Calculated properties

| formula | space group | system | method | remark | computed smallest direct gap [eV] |
|---|---|---|---|---|---|
| W3MoS4Te4 | P3m1, #156 | - | DFT (r2SCAN) | doubtful: the gap is so narrow that the bands may be crossed or inverted | 0.070 |
| GaAlN2 | P4/nmm, #129 | -0.8% biaxial strain parallel to (001) | hybrid DFT (HSE06) | - | 3.807 |
| Al2PBi | I-42d, #122 | - | AM05 | - | 0.888 |
| MgBeZn2Te4 | R3m, #160 | ε_biax = -2.4% in the (10-10) plane, all other strains zero | r²SCAN+D4 | - | 2.388 |